DFT results

Q: What does PET-OMat-S (machine-learned potential) give for ordered Ga0.5Al0.5N (Pmm2)?
A: The atomic volume is 11 Å³/atom.

Task: estimate the PBEsol result for ZnHgSeTe (Cm).
Answer: atomic volume 28 Å³/atom